| compound | symmetry | theory | formation energy [eV per atom] |
|---|---|---|---|
| In3P2As | Pmm2 | r2SCAN | -0.4 |
| CdTlAsSe | R3m | mBEEF | -0.3 |